Simulation summary

HSE gives Cu8SiSe6 (Pmn21) a formation energy of -0.31 eV per atom.

r²SCAN gives alpha-dineodymium trisulfide a formation energy of -2.39 eV per atom. Experiment gives Nd2S3 (Pnma) a formation enthalpy of -1191 kJ/mol (orthorhombic, 298 K).

r²SCAN predicts that Li₇O₆Ta (R3, rhombohedral) has a formation energy of -2.38 eV per atom.

r²SCAN gives ScZr₃ (Pm3̄m, cubic) (no spin) a formation energy of 0.06 eV per atom.